Computed values

[SCAN] AgLi2NaS2 [P-4m2, no. 115], Cd_Li defect (site 2 of 2), 1 in every 8 substituted: calculated widest gap near the Fermi level = 0.806 eV, calculated gap between filled and empty levels = 0.000 eV
[HSE06] SnSi4C5 [R3m]: calculated widest gap near the Fermi level = 1.850 eV, calculated gap between filled and empty levels = 1.850 eV
[HSE06@PBE] YCdInO4 [R3m]: calculated widest gap near the Fermi level = 2.465 eV, calculated gap between filled and empty levels = 2.465 eV
[PBEsol] LaNb2O8Y [C2, no. 5], Ti_Nb defect (site 1 of 2), 1 in every 4 substituted: calculated widest gap near the Fermi level = 3.427 eV, calculated gap between filled and empty levels = 0.000 eV